Computed values

| crystal | system | theory | remark | segregation energy from the fifth atomic layer to the fourth atomic layer (negative if favourable) [eV] |
|---|---|---|---|---|
| H-capped 4H-SiC(11-20) | neutral S atom on C's site, 1.07 nm² cell | RPBE//r2SCAN+rVV10 | r2SCAN+rVV10 missed its lab check; includes a rearrangement of the surface | -0.01 |